Computed values

crystal & space group & case & functional & remark & result & observed \\
\hline
Be2Zn3SSe4 & R3m & - & r2SCAN & without LO-TO splitting & highest optical phonon frequency at Γ 549 1/cm & - \\
AuGe2SiP4 & Fmm2 & - & PBEsol+D3 & doubtful: it includes the strain energy of another functional's geometry & formation enthalpy -0.04 eV atom⁻¹ & - \\
chalcopyrite-type zinc tin diphosphide & - & 1 GPa & M06-HF & - & calculated bandgap energy 5.81 eV & ZnSnP2 (I-42d) at ambient pressure: band gap 1.66 eV \\
ordered Ge$_{0.5}$Sn$_{0.5}$VC & P3m1 & - & r2SCAN+SOC & - & DOS near E$_{F}$ (about ±0.2 eV) 0.718 states/eV per atom; maximum atom-resolved spin moment 2.113 μ_B; largest orbital moment magnitude on any atom 0.043 μ_B & - \\
LuCuSe2 & R-3m & - & PBEsol & without LO-TO splitting & highest optical phonon frequency at Γ 326 1/cm & - \\
Sr2PtPd & Fm-3m & on the lattice of Ca2PtPd & HSE06 & - & calculated bandgap energy 0.00 eV & - \\
ordered In$_{0.8}$Al$_{0.2}$P$_{0.2}$Sb$_{0.8}$ & I$\bar{4}$m2 & - & PET-OMAD-S (machine-learned potential) & - & compression modulus 46 GPa & - \\
IrRhZnAl & F$\bar{4}$3m & - & optB88-vdW & without LO-TO splitting & highest optical phonon frequency at Γ 292 1/cm & - \\